[LDA] single-layer SiSe with the SnS-type structure, uniform polarization reversal at fixed lattice (remark: not checked against measurements; the gap closes away from the polar form, so it's sensitive to the k-mesh): switching barrier = 43.84 meV per 4-atom cell
[PBEsol] SnS-type PbSnSeTe monolayer with Sn and Se on top and Pb and Te on the bottom, uniform polarization reversal at fixed lattice (remark: not checked against measurements): switching barrier = 21.59 meV per 4-atom cell